Compound & Space group & System & Method & Remark & Surface energy γ [J/m2] \\
\hline
rhombohedral Hg$_4$SeTe$_4$Zn(11$\bar{2}$0) slab & R3m, No. 160 & 9.0 Å thick film & GGA-PBEsol & - & 0.17 \\
rosiaite (O$_6$PbSb$_2$) & - & (11$\bar{2}$0) face, 8.1 Å thick film & GGA-PBE & - & 0.95 \\
hexagonal N$_2$WZr(11$\bar{2}$0) slab & P$\bar{6}$m2, No. 187 & 3.7 Å thick film & r²SCAN & doubtful: it includes the strain energy of another functional's geometry & 1.40 \\
MoSi2-type AlAu$_2$(001) slab & - & 4.4 Å thick film & PET-OMAD-S (machine-learned potential) & - & 1.28 \\
orthorhombic Ga$_2$InP$_3$(110) slab & Cmc2$_1$, No. 36 & 11.6 Å thick film & WC & doubtful: it includes the strain energy of another functional's geometry & 0.69 \\
orthorhombic N$_2$TaV(100) slab & Imm2, No. 44 & 5.7 Å thick film & GGA-PBE & - & 3.18 \\
BeHgZnTe3 & Cm & (010) surface, 8.5 Å film & PET-OMAD-S (machine-learned potential) & - & 0.27 \\
orthorhombic NiPtSi$_2$(100) slab & Pmn2$_1$, No. 31 & 8.8 Å thick film & MACE-MPA-0 (machine-learned potential) & - & 1.62 \\